Computed values

[B3LYP-D4/C-PCM] first TS on the Si–Ge cleavage pathway for water attack on the SiGe model cluster Si(OH)3-Ge(GeH3)3 in aqueous solution, 3 further explicit waters, in pure water, associative path; at this point: Si-O forms: Si-Ge distance (bond to the leaving group) = 2.387 Å, magnitude of the imaginary frequency = 104 cm-1, Si-O distance (forming bond) = 2.258 Å, angle between the forming bond and the bond to the leaving group = 88 degrees
[B3LYP-D4/C-PCM] fourth transition state (TS4) of HF2⁻ attack on the Si-Ge bond of the SiGe model cluster SiF3-Ge(SiH3)3 in water, 3 further explicit waters, etchant at 1 mol/L, associative path; at this point: H transfer: Si-Ge distance (bond to the leaving group) = 4.513 Å, magnitude of the imaginary frequency = 1145 cm-1
[B3LYP-D4/C-PCM] Si(SiH3)2(OH)-GeH3 cluster model of SiGe at the first transition state of silicon–germanium bond scission by OH⁻ in water, 3 further explicit waters, etchant at 1 mol/L, associative path; at this point: Si-O forms and H transfer: Si-Ge distance (bond to the leaving group) = 2.400 Å, magnitude of the imaginary frequency = 655 cm-1, Si-O distance (forming bond) = 2.738 Å, angle between the forming bond and the bond to the leaving group = 78 degrees